formula, case, functional, remark, net s spin on the atom (in its PAW sphere) [electrons], net p spin on the atom (in its PAW sphere) [electrons], net d spin on the atom (in its PAW sphere) [electrons]
low-density amorphous InGaZnO₄ (5.53 g/cm³), "In atom (neighbours O at 2.07, 2.10, 2.15, 2.16, 2.23 and 2.53 Å; nearest metal Ga at 2.96 Å; 4.64 Å from the defect) at an O vacancy (charge +1; the missing O was bonded to 2 In and 1 Ga; nearest metals In at 1.9 Å, In at 2.2 Å, Ga at 2.9 Å, Ga at 3.2 Å and Zn at 3.2 Å)", HSE06 on r²SCAN geometries, a learned potential made the glass; this form is never the stable one in HSE06, 0.002, 0.001, 0.001